First-principles data

Compound & Space group & lab value & Method & Static dielectric constant \\
\hline
Rb$_{2}$MoSe$_{4}$ & Pnma, orthorhombic & - & r2SCAN and r2SCAN+rVV10 & 8.0 \\
CaV$_{4}$O$_{9}$ & P4/n, tetragonal & - & PBEsol+U & 8.3 \\
LaCuSe$_{2}$ & P2$_{1}$/c, monoclinic & - & r²SCAN & 19.1 \\
magnesite (MgCO$_{3}$) & R$\bar{3}$c, rhombohedral & static permittivity 8.1 (291 K, at 0.2 MHz) & r²SCAN & 6.5 \\
CuZn$_{2}$AlS$_{4}$ & I$\bar{4}$2m, tetragonal & - & r²SCAN & 8.3 \\
KFe2Se3 & Cmcm & - & r2SCAN and HSE06 & 11.5 \\
NiFeO$_{3}$ & R3, rhombohedral & - & r2SCAN+U and HSE06 & 16.5 \\
CsCdPO$_{4}$ & P2$_{1}$, monoclinic & - & r²SCAN & 7.3 \\
CdCl2-type CoCl$_{2}$ & - & - & r2SCAN+U+rVV10 and HSE06 & 5.5 \\
LaYO3 & P21/m & LaYO3 (Pnma): static permittivity 29 (film, La2O3 and Y2O3 combined 1:1) & r²SCAN & 12.4 \\
Mn$_{3}$WO$_{6}$ & R$\bar{3}$, rhombohedral & - & r2SCAN+U and HSE06 & 29.5 \\
CuAu-ordered GaAlN$_{2}$ & - & - & r²SCAN & 8.9 \\